Computed values

GGA-PBEsol predicts that Al1 Ba1 Ga1 S4 (No. 125) has a calculated E_gap of 2.53 eV.
GGA-PBEsol gives Ag2 La1 Zn1 (No. 166) a bulk modulus K of 70 GPa.